First-principles data

formula, system, theory, remark, stable charge with the Fermi level at the VBM of amorphous InGaZnO4 [e], stable charge with the Fermi level at the CBM of amorphous InGaZnO4 [e]
V_O–2H complex near the interface of a-SiO2 on a-InGaZnO4, at a depth of 5.6 Å in amorphous SiO2 from interface 1, HISS, one site in one model; shallow levels aren't counted; the passivant doesn't stay bonded at the defect; includes a wider rearrangement of the stack, 4, 2
"vacant O site with 2 N occupying 2 adjacent O sites, near the amorphous Al2O3/amorphous InGaZnO4 interface", at a depth of 0.6 Å in amorphous Al2O3 from interface 1, DFT-r2SCAN, one site in one model; shallow levels aren't counted; a nearby site is lower; a lower state of another sort isn't counted; the defect moves or rebonds away from this site; includes a wider rearrangement of the stack, 4, 0.00